Crystal, Case, Method, Remark, Activation energy relative to the separately adsorbed reactants [eV]
elementary step cyclo[CCHCH(O)CHCH]* + O* -> cyclo[CCCHCH(O)CH]* + OH* on the Rh(100) surface, -, RPBE//rev-vdW-DF2, -, 1.21
the reaction Ru(CH2CHCHCH2)(PhEt)* + O* → Ru(CH2CHCCH2)(PhEt)* + OH* on Ru(10-15) precovered with 5.9 O per nm², "1.69 nm² cell, PhEt: ethylbenzene", RPBE//rev-vdW-DF2, "the layer rearranges into a higher form than its reference, and a lower one may exist; the search may have missed a lower arrangement of the layer", 1.89